Cu6 Sn5 (C2/c), η′-phase structure, axes b < c < a, β = 98°, in shear on (110) along [-110], other stresses relaxed by RPBE (remark: the same calculation in r2SCAN missed its lab check; earlier instabilities weren't tested) → theoretical shear strength at the first true-stress peak 4.57 GPa
the gas-phase silylation MoF5 + SiH2Cl2 → Mo(SiHCl2)F4 + HF by transition-state theory with Eckart tunneling on r2SCAN-D4//ωB97X-D3(BJ) (remark: not checked against measurements) → decadic logarithm of the reaction rate constant in cm³ per molecule per second at 100 °C in the high-pressure limit -33.0, decadic logarithm of the reaction rate constant in cm³ per molecule per second at 200 °C in the high-pressure limit -29.2, decadic logarithm of the reaction rate constant in cm³ per molecule per second at 300 °C in the high-pressure limit -26.6, decadic logarithm of the reaction rate constant in cm³ per molecule per second at 400 °C in the high-pressure limit -24.8